Crystal  System  Theory  Remark  Isotropic ¹¹⁵In hyperfine coupling [MHz]  Principal ¹¹⁵In hyperfine value (smallest in size) [MHz]  Principal ¹¹⁵In hyperfine value (middle in size) [MHz]  Principal ¹¹⁵In hyperfine value (largest in size) [MHz]
amorphous InGaZnO4 (cooled at 3 K/ps)  In atom (neighbours O at 2.08, 2.11, 2.21, 2.25, 2.42 and 2.46 Å; nearest metal Ga at 3.18 Å; 5.35 Å from the defect) at an O vacancy (charge +1; the missing O was bonded to 2 In, 1 Ga and 1 Zn; nearest metals Zn at 1.8 Å, In at 2.0 Å, Ga at 2.1 Å, In at 3.1 Å and Ga at 3.6 Å)  LAK on r2SCAN geometries  not checked against measurements; a learned potential made the glass; it may ionize in a larger cell; the isotropic part lacks core polarization; this form is never the stable one in HSE06  92.0  90.0  90.0  95.0